Calculations on the reaction Ir(cyclo[C(CHCH3)CHCHCHCH])* → Ir* + cyclo[C(CHCH3)CHCHCHCH]* on Ir(111) precovered with 3.9 N per nm² (1.03 nm² cell) with rev-vdW-DF2 (remark: DFT didn't follow the whole path) yield a Ir-C distance in the transition state (breaking bond) of 2.68 Å, a magnitude of the transition state's imaginary frequency (rigid slab) of 56 cm-1, a net Bader charge on the adsorbate in the transition state of -0.02 e and a zero-point correction to the forward barrier of -0.04 eV.